DFT (r2SCAN) predicts that a substitutional Pt impurity at the Zn site in ZnO (spin-polarized, total moment 2 μB at charge state +2 and 1 μB at charge state +1) (remark: the spin is unsure; this method missed its lab check) has a (2+/1+) defect level above the top of the valence band of 0.00 eV and a (2+/1+) defect level below the bottom of the conduction band of 1.26 eV.
RPBE//rev-vdW-DF2 predicts that SiH$_{2}$I$_{2}$* → SiHI$_{2}$* + H* on Br-precovered, Si-terminated tetragonal WSi$_{2}$(112) (6.4 Br/nm²) (surface cell area 1.24 nm²) (remark: the layer has a lower arrangement that the search missed; the surface itself rearranges; the layer rearranges into a higher form than its reference, and a lower one may exist; it binds differently on the clean surface) has a change in apparent activation energy relative to the clean surface, both measured from the gas phase of 2.66 eV.
r2SCAN+rVV10//rev-vdW-DF2 predicts that adsorbed NH$_{2}$NH on Mo(321) with preadsorbed C$_{6}$H$_{6}$ at 1.2 per nm² (surface cell area 1.67 nm²) (remark: the same calculation in rev-vdW-DF2 missed its lab check on clean surfaces; the clean surface's cell may differ in width) has a change in E$_{ads}$ with respect to the pristine surface (positive = less strongly bound) of 0.14 eV.
HSE06 ΔSCF on r2SCAN+rVV10 geometries predicts that a C atom (in a molecule with no bond to the surface; bonded to 3 H and Si; one of 3 alike) of intact adsorbed SiMe3(OH) on am-SiO$_{2}$ with a surface OH concentration of 4.1 per nm² (adsorbed at an areal density of 0.69/nm²) (remark: not checked against measurements; one small patch, and a learned potential made the glass; the surface is metastable, as it has a lower form) has a core-level C 1s binding-energy shift (relative to C bonded to 3 H and Si in gaseous SiMe3(OH)) of -0.44 eV.
harmonic transition-state theory on RPBE//rev-vdW-DF2 predicts that the reaction Al(N(CH3)2)(Cp)* → Al(Cp)* + N(CH3)2* on Al-terminated NiAl(100) (remark: an adsorbate's ring lies on the surface, and has nearly left its metal) has a log10(k$_{1}$/s⁻¹), forward step, T = 200 °C of 2.0, a log10(k$_{1}$/s⁻¹), forward step, T = 300 °C of 3.9, a log10(k$_{1}$/s⁻¹), forward step, T = 400 °C of 5.3 and a log10 of the reverse reaction rate per site in s⁻¹ at unit coverages and 300 °C of 3.2.
HSE06 at r2SCAN's lattice gives a complex of a substitutional B impurity at the Al site and a substitutional Mg impurity at the Al site in AlN (charge +1, Cs symmetry, local vibrational mode: the 2nd highest of 2) (remark: may lie within the host's longitudinal optical band) a harmonic frequency of 972 cm-1.
r2SCAN+rVV10 gives P at the coincidence interface of Rh(111) with two sheets of graphene (interfacial area of 0.81 nm² per solute, 13:16 surface-cell matching, rotated 13.9°, strains of -1.6% and -1.6% applied to the graphene) (remark: the same calculation in r2SCAN missed its lab check; an idealized interface, with no sites tried inside the graphene; the host has moments that may be an artifact) a Rice-Wang embrittlement energy per solute atom, signed negative for embrittlers and positive for cohesion enhancers, solute ending up on the Rh fracture surface of -0.58 eV and a segregation-induced change in ideal work of fracture per unit area, solute ending up on the Rh fracture surface of -0.12 J/m².
PBEsol on r2SCAN geometries predicts that Mo migration by the vacancy mechanism in RuSi in Pm-3m (on Si's site, paired with a vacancy of Si) (remark: not checked against measurements; an upper bound; activation energies built on it missed their lab check) has a 3D migration barrier of 3.24 eV and a highest saddle-point energy for solute jumps, relative to the most stable solute–vacancy pair of 2.24 eV.
PBEsol on r2SCAN geometries gives vacancy-mediated Ni diffusion in OsAl in #221 (substitutional on the Al site, paired with V_Al) (remark: not checked against measurements; in the lowest pair an atom of Os has filled the Al vacancy and left its own site empty) an E$_{b}$(solute–vacancy), with E$_{b}$ > 0 for attraction of 0.19 eV.
DFT (r2SCAN) gives interstitially incorporated Be in amorphous Ni$_{55}$W$_{45}$ (largest interstitial voids as initial sites, relaxed, arithmetic mean over sites) (remark: a learned potential made the glass) a local moment on the Be atom at the top of the lowest migration barrier of 0 Bohr magnetons and a d$_{NN}$(Be) at the saddle point of the lowest-barrier hop of 2.04 angstrom.
optB88-vdW on rev-vdW-DF2 geometries predicts that an ordered monolayer of the phosphonic acid C11H25O4P (R-PO(OH)2 → RPO3H* + ½ H2, R = 11-hydroxyundecyl) on bare (111)-oriented platinum surface (Γ = 3.75 molecules nm⁻², 1/cell) (remark: not checked against measurements; noisy by about 0.05 eV) has a φ (uncoated substrate) of 6.00 eV.
PBEsol on HSE06 geometries predicts that a complex of a substitutional C impurity at the O site and a substitutional La impurity at the Al site in alpha-Al$_{2}$O$_{3}$ in #167 (charge +1, spin 1/2, about C1 symmetry, nucleus: O with 3 Al at 1.82 to 2.14 Å, 2.35 Å from the atom with the most spin) (remark: this charge is never the stable one) has a ¹⁷O isotropic hyperfine coupling constant of -78.8 MHz, a uniaxial hyperfine constant b of the oxygen-17 nucleus (A∥ = a + 2b) of -22.2 MHz, a nuclear quadrupole coupling constant of ¹⁷O of 2.39 MHz and a spin-up minus spin-down electron count in the atom's Voronoi cell of 0.141 electrons.
DFT (PBEsol) gives HfO$_{2}$:(Si,Sn) in the polar Pca2₁ phase, on 6.25% and 6.25% of cation sites respectively (zero external stress, single Hf$_{28}$Si$_{2}$Sn$_{2}$O$_{64}$ SQS cell, concerted ferroelectric switching via tetragonal geometry) (remark: the same calculation in r2SCAN+rVV10 missed its lab check; the polar phase is strongly distorted; the tetragonal structure is distorted; real films switch at far lower fields) a homogeneous-switching coercive field from the path's steepest slope, forward of 12.5 MV/cm and a theoretical intrinsic coercivity from the steepest slope of the polarization-reversal path, backward of 10.0 MV/cm.
r2SCAN with a full core hole predicts that an O atom (neighbours Ga at 1.83 Å (which has 4 O), Ga at 1.85 Å (4 O), Zn at 2.14 Å (4 O); 3.19 Å from the defect) at an O vacancy (charge 0; the missing O was bonded to 1 In and 2 Zn; nearest metals Zn at 1.9 Å, Zn at 2.0 Å, Ga at 2.7 Å, In at 2.7 Å and Zn at 3.5 Å) in amorphous In-Ga-Zn oxide (In:Ga:Zn = 1:1:2) (1 eV broadening, energy scale calibrated to ZnO's measured peak) (remark: not checked against measurements; a learned potential made the glass) has an O K-edge σ$_{abs}$ at peak 1 of 3 of 1.22 Mb, a σ$_{abs}$ at O K-edge peak 2 of 3 of 0.63 Mb and an O K-edge XAS peak height (absolute cross section, 3rd of 3 peaks) of 0.47 Mb.
ωB97M-V/SMD//B3LYP-D4 gives the splitting of the silicon–nitrogen bond of SiF$_{2}$-NH in the SiF$_{2}$NH(SiH$_{2}$NH) ring, a molecular model of silicon nitride, through H$_{3}$O⁺-mediated acid hydrolysis in water (3 additional explicit water molecules, 1 M etchant, direct pathway without adduct formation) (remark: this method missed its lab check; no saddle was found, so a constrained structure stands in for it) a Gibbs energy of activation Δ‡G at 25 °C referenced to the separated reactants (Si–O bond making, Si–N bond breaking, hydrogen transfer) of 40.3 kJ/mol.
rev-vdW-DF2 gives the band of the antisymmetric Mo-O stretch of O bonded to Mo and Rh (one mode per cell) at the reacting site after the step MoO2Cl2 → MoO2Cl* + Cl* on Rh(111) with no preadsorbed species (cell area 1.0 nm²) (remark: such values missed their lab check in r2SCAN+rVV10; the product may have lower forms) a harmonic vibrational frequency of 773 cm-1.
HISS gives interstitial-type F defect near the boundary of non-crystalline Al$_{2}$O$_{3}$ on non-crystalline InGaZnO$_{4}$ (depth of 0.2 Å in amorphous Al$_{2}$O$_{3}$ from interface 1, 2 Al neighbor(s) in charge state +1, 3 Al neighbor(s) in charge state -1) (remark: one site in one model; a metastable level in HSE06; includes a wider rearrangement of the stack; involves a charge at which the stack's own anions bond to each other; the defect moves or rebonds away from this site; the same calculation in HSE06 missed its lab check) an ε(+1/0) − E$_{VBM}$, a-InGaZnO$_{4}$ of 2.39 eV.
r2SCAN with semicore states predicts that an O atom (bonded to 1 Ga and 3 Zn at 1.86 to 2.13 Å) in amorphous Ga-Zn-O with Ga:Zn = 1:2 (quenched sample no. 3, free of defects) (remark: such values missed their lab check; a learned potential made the glass) has a ¹⁷O quadrupolar coupling constant C_Q of 2.72 MHz.
r2SCAN on HSE06 geometries predicts that a substitutional Pd atom in cubic diamond (C) (charge +1, spin 1/2, about C3v symmetry, nucleus: C with 3 C at 1.48 to 1.51 Å and 1 Pd at 1.85 Å, 3.11 Å from the atom with the most spin, mean of 3 alike) has a spin-up minus spin-down electron count in the atom's Voronoi cell of 0.029 electrons.
hybrid DFT (HSE06) gives S on O's site in monoclinic ZrO2 in P21/c (charge -1, spin 1/2, on the O site with 3 Zr at a mean 2.09 Å, about C1 symmetry, nucleus: Zr with 6 O at 2.15 to 2.29 Å and 1 S at 2.42 Å, with the most spin) (remark: not checked against measurements) a ⁹¹Zr nuclear quadrupole coupling constant (NQCC) of 22.3 MHz and a η of 0.89.
DFT (r2SCAN) gives a Zn atom (neighbours O at 1.88, 1.89 and 1.90 Å; nearest metal Zn at 2.80 Å; 2.51 Å from the defect) at an O vacancy (charge +2; the missing O was bonded to 2 Ga and 1 Zn; nearest metals Zn at 2.5 Å, Ga at 2.9 Å, Ga at 2.9 Å, Zn at 2.9 Å and Ga at 3.1 Å) in amorphous Ga-Zn-O with Ga:Zn = 1:1 (remark: such values missed their lab check; a learned potential made the glass; includes a lasting rearrangement of the glass) a ⁶⁷Zn quadrupolar coupling constant C_Q of 51.7 MHz and a quadrupole asymmetry parameter η of 0.35.
r2SCAN+rVV10 gives the band of the bend of OH bonded to two Hf (mixed with the Hf-O stretch of OH bonded to two Hf; the 4th highest in wavenumber of 4 such; one mode per cell) at the reacting site after the step (O)2HfCl2* + H2O → (O)2HfCl(OH)* + HCl (earlier: HfCl4 binds at O-H and loses Cl as HCl, then the grafted group loses Cl as HCl to another O-H) on hydroxylated m-HfO$_{2}$(-111) (2.3 terminal OH and 2.3 μ-OH per nm²) (cell area 1.3 nm²) (remark: not checked against measurements; the product may have lower forms; less sure, as it couples to atoms that were held) an out-of-plane IR intensity per cell of 19 km/mol.
HSE06 on r2SCAN geometries predicts that In2O3 (Ia-3) with Nb on 6.25% of the In sites (1.9×10²¹ cm⁻³) (periodic array of neutral dopants, site beside 6 O, at the undoped r2SCAN lattice, site symmetry 2, no spin-orbit coupling) (remark: not checked against measurements; another form is close in energy, and other methods may prefer it; unreliable, as the coarse k-mesh may polarize the carriers falsely) has a valence band edge spin splitting (minority minus majority) of 0.013 eV and a difference in conduction band edge energy between spin channels (minority minus majority) of -0.121 eV.
DD-r2SCAN predicts that a complex of a substitutional vanadium impurity at the Si site and a vacancy on the C sublattice in 4H-SiC (on the hexagonal C and hexagonal Si sites, magnetic moment 0 μB in the -1 charge state and 1 μB in the -2 state, metastable configuration at charge -2) (remark: such values missed their lab check) has a Franck–Condon shift d$_{FC}$ in charge state -1, from the geometry of charge state -2 of 0.32 eV, a Huang–Rhys factor in charge state -1, starting from the geometry of charge state -2 of 4.8, an effective vibrational energy ħΩ of the charge -1 state along the -1/-2 configuration coordinate of 57 meV, a Franck–Condon shift d$_{FC}$ in charge state -2, from the geometry of charge state -1 of 0.30 eV, a Huang–Rhys factor in charge state -2, starting from the geometry of charge state -1 of 4.7 and an effective vibrational energy ħΩ of the charge -2 state along the -1/-2 configuration coordinate of 54 meV.